Calculated properties

formula & case & method & remark & ²⁵Mg isotropic hyperfine coupling constant [MHz] & dipolar hyperfine constant b(²⁵Mg) with A∥ = a + 2b [MHz] \\
\hline
MgO & magnesium vacancy defect, charge +2, spin 2, about D4h symmetry, nucleus: Mg with 6 O at 2.00 to 2.25 Å, 2.25 Å from the atom with the most spin, mean of 4 alike & r2SCAN on HSE06 geometries & HSE06, which gave the structure, may spread the hole too far; the isotropic part lacks core polarization & 1.15 & -0.16 \\